DFT results

| Formula | Symmetry | Case | Method | Remark | Enthalpy of formation [eV atom⁻¹] |
|---|---|---|---|---|---|
| AsI2S2Sb | P2_1/m, #11 | 2 + 2 superlattice | PBE+D3(BJ) | - | -0.45 |
| CdNiS2 | P3m1, #156 | - | AM05 | doubtful: it includes the strain energy of another functional's geometry | -0.24 |
| Br2Fe | - | nanosheet | rev-vdW-DF2 | - | -0.58 |
| TaNb5N6 | P-62m | - | DFT (r2SCAN) | - | -1.34 |
| Cr2S2Se | - | sheet | PBE+D3(BJ) | - | -0.29 |
| MoTe2 | - | nanosheet | DFT-PBE | doubtful: it includes the strain energy of another functional's geometry | -0.23 |
| MoS2 | - | nanosheet | r2SCAN+rVV10 | doubtful: it includes the strain energy of another functional's geometry | -0.99 |
| CN2Nb2Ta2 | Pmm2, #25 | 2 + 2 superlattice | DFT-PBEsol | - | -0.98 |